First-principles data

* gas-phase reaction Cr(mmp)3 → Cr(mmp)2 + mmp, mmp: 1-methoxy-2-methyl-2-propoxo: PBE0-D3(BJ) shortest Cr-O bond to the ligand that leaves, measured in the reactant before dissociation 1.921 Å, longest Cr–O distance to the leaving group in the reactant 2.176 Å, Σ(Wiberg-Mayer bond orders) to the leaving ligand 0.72, QTAIM charge of the leaving ligand in the reactant -0.67 e, D<sub>e</sub> (frozen fragment geometries) 467 kJ mol⁻¹